Computed values

- fcc Pt(100) deposited on post-perovskite CaPtO3(010), lattice match 2: r2SCAN+rVV10 with HSE06 band edges (remark: this method failed a lab check: a barrier's change between two metals on one substrate) n-type Schottky barrier height 2.08 eV, p-type Schottky barrier height 1.03 eV